Simulation summary

Calculations on tetragonal spinel cadmium manganite with r2SCAN+U+rVV10 yield a magnetic moment of 0.00 μB/atom.
With PBE, we obtain for Ti15Ga2Sn3 (Cm) an elastic shear modulus of 31 GPa and an E of 84 GPa.
Calculations on LiMn2AgAs2 (P4222) with HSE06 yield a largest atomic magnetic moment of 4.37 μB and a μ_0M_s of 0.00 T.
With r2SCAN, we obtain for Mg3MnC (P3m1) a magnetic moment of 0.00 μB/atom.
Calculations on CoZn (Pm-3m) with PBE yield a largest atomic magnetic moment of 0.68 μB, a μ_0M_s of 0.30 T, a magnitude of the spin polarisation of the Fermi-level density of states of 88 % and an energetic preference for ferromagnetism over the lowest-lying alternative ordering of 12 meV per magnetic atom.
With r2SCAN+U, we obtain for Mn3VF8 (Cmmm) a magnetic moment of 0.17 μB/atom.
With r2SCAN+rVV10, we obtain for sulfur monobromide (Aea2) an E_f of -0.03 eV/atom.
Calculations on lead(II) carbonate (P213) with G0W0 with the Bethe-Salpeter equation (from r2SCAN) (remark: estimated for the indirect exciton, with the direct one at 5.53 eV) yield a computed Eg^opt (G0W0+BSE) of 5.41 eV. As measured, PbCO3 (Pnma) has a band gap of 4.4 eV.
Calculations on Na2ICl (P3m1) with r2SCAN yield a density of 3.10 g/cm^3, a decomposition energy (negative if stable) of 49 meV per atom and a cohesive energy per atom of 2.92 eV/atom.
Calculations on Cu2MgO4 (P2/m) with r2SCAN (remark: the magnetic order is undecided) yield a magnetic moment of 0.00 μB/atom.
With r2SCAN, we obtain for KMgP (P4/nmm) a density of 2.10 g/cm^3, a decomposition energy (negative if stable) of -167 meV per atom and a cohesive energy per atom of 2.79 eV/atom.
Calculations on Rb2AuScCl6 (Fm-3m) with r2SCAN+rVV10 yield an E_f of -1.95 eV/atom.
With r2SCAN+rVV10, at 0 K, by one route, we obtain for ATH (R3c) a spontaneous polarization of 80.6 μC/cm2.
With r2SCAN+U, we obtain for Li2GeVO5 (P4/nmm) a computed band gap Eg of 2.10 eV.
Calculations on LaNiO3 (C2/m) with r2SCAN+rVV10 yield a magnetic moment of 0.20 μB/atom.
With r2SCAN, we obtain for SrCaMgIrO6 (P1) an E_f of -2.30 eV/atom.
With r2SCAN, we obtain for KMn3O6 (P2/m) a V/N of 12.9 A^3/atom.
With HSE06, we obtain for K2PdAs2 (Cmcm) a computed band gap Eg of 1.54 eV.
With r2SCAN, we obtain for Re2FeCoB2 (Pmc21) a largest atomic magnetic moment of 2.07 μB, a μ_0M_s of 0.00 T, a magnitude of the spin polarisation of the Fermi-level density of states of 0.0 % and an energetic preference for ferromagnetism over the lowest-lying alternative ordering of -27 meV per magnetic atom.
With r2SCAN, we obtain for sodium fluoride (Cmcm) a magnetic moment of 0.00 μB/atom.
Calculations on Ba2AuBi6 (Fm-3m) with r2SCAN yield a density of 9.33 g/cm^3, a decomposition energy (negative if stable) of 123 meV per atom, a cohesive energy per atom of 2.81 eV/atom and a D(EF) of 0.44 per eV per atom.
With r2SCAN, we obtain for HgIr2O4 (Fd-3m) a magnetic moment of 0.00 μB/atom.
Calculations on HgIF (P4/nmm) with HSE06 yield a computed band gap Eg of 0.46 eV.
Calculations on L12 lanthanum tristannide (Pm-3m) with the RPA on formation and cohesion (on PBEsol's orbitals) (remark: from white Sn) yield an energy of formation from the elements within the RPA of -0.61 eV/atom. As measured, it has a formation enthalpy of -253 kJ/mol (AuCu3 type, 298 K, calorimetry).